When Zr replacing Sc (Zr_Sc) in rhombohedral Sc-Rh-Pt compound Sc3RhPt3 (No. 148) (3.33% Zr substitution) is calculated with DFT (PBEsol), the near-Fermi-level density of states (DOS, window half-width ≈ 0.4 eV) is 0.509 states/eV per atom. We ran MACE-MPA-0 (machine-learned potential) on hexagonal Pd-Sn compound Pd2Sn (No. 189) and found that its average volume per atom is 17.4 Å3/atom.